{"formula": "Al₂SbAs", "sg": "P4̄m2", "case": "substitutional manganese on the aluminum site (Mn_Al), chemically ordered alloy", "xc": "HSE06", "remark": "this method missed its lab check", "highest stable charge state [e]": 0.00, "lowest charge state that is stable [e]": -1}
{"formula": "cristobalite-like GeSe₂", "sg": "I4̄2d", "case": "substitutional iodine on the selenium site (I_Se)", "xc": "r2SCAN+rVV10 with HSE06 band edges", "remark": "a further charge may be stable; this method missed its lab check", "highest stable charge state [e]": 1, "lowest charge state that is stable [e]": -1}
{"formula": "rhombohedral NbLiO₃", "sg": "R3c", "case": "substitutional strontium on the lithium site (Sr_Li)", "xc": "HSE06", "remark": "a further charge may be stable; this method missed its lab check", "highest stable charge state [e]": 1, "lowest charge state that is stable [e]": 0.00}
{"formula": "In₄AsP₃", "sg": "P4̄3m", "case": "gold interstitial defect (Auᵢ), chemically ordered alloy", "xc": "r2SCAN+rVV10 with HSE06 band edges", "remark": "a lower state may be missing", "highest stable charge state [e]": 1, "lowest charge state that is stable [e]": 0.00}
{"formula": "substrate-free 1L 2H-MoS₂ with one Ta adatom", "xc": "HSE06", "most positive stable charge state [e]": 1, "stable charge state, min. [e]": -1}
{"formula": "baddeleyite-type HfO₂", "case": "substitutional bromine on the oxygen site (Br_O), substitutional on Wyckoff letter e (multiplicity 4), CN(Hf) = 3, CN(O) = 1, overall mean neighbour distance 2.19 Å", "xc": "HSE06", "remark": "a further charge may be stable; this method missed its lab check", "highest stable charge state [e]": 3}
{"formula": "rhombohedral TiBaO₃", "case": "substitutional magnesium on the barium site (Mg_Ba)", "xc": "DD-RSH-CAM", "remark": "the carriers may be the host's own; a charge may not be stable; a further charge may be stable", "highest stable charge state [e]": 2}
{"formula": "antiferroelectric ZrPbO₃", "case": "hydrogen interstitial defect (Hᵢ)", "xc": "r2SCAN with HSE06 band edges", "remark": "a lower state may be missing; a further charge may be stable; the carriers may be the host's own", "highest stable charge state [e]": 1, "lowest charge state that is stable [e]": -1}